Computed values

reaction Ru(EtCp)(dmpd)* + H* → Ru(EtCp)* + Hdmpd* on Ru(0001) precovered with 10.1 H per nm², 1.59 nm² cell, Hdmpd: 2,4-dimethyl-1,3-pentadiene, dmpd: 2,4-dimethylpentadienyl
functional: rev-vdW-DF2
remark: this method missed its lab check on clean surfaces' barriers; the barrier may be too high, as the path starts above the reactants' lowest state; the search may have missed a lower arrangement of the layer; the path may rise further; only an estimate, as no saddle converged
barrier height from the separately adsorbed reactants: 1.36 eV